| Formula | System | Method | Remark | Infrared intensity (per cell, summed over both in-plane directions) [km/mol] |
|---|---|---|---|---|
| α-cristobalite SiO$_2$(101) surface with 4.9 single silanol groups per nm² | band of the O-H stretch of OH bonded to Si (one mode per cell) at the reacting site before the step O-SiMe3* + ZrCl4 → O-ZrCl3* + SiMe3Cl (earlier: SiMe3(NMe2) binds at O-H and loses NMe2 as HNMe2), 1.6 nm² cell | GGA-PBEsol | not checked against measurements; rough, from few k-points | 250 |